Simulation summary

HgGa2S4 (Ama2) was studied in PBEsol, where its calculated band gap equals 0.64 eV. As measured, HgGa2S4 (I-4) has a band gap of 2.84 eV (single crystal, photoelectric measurements).
MgCr2P4O14 (P-1) was studied in PBE+U, where its volume equals 11.8 Å³ per atom.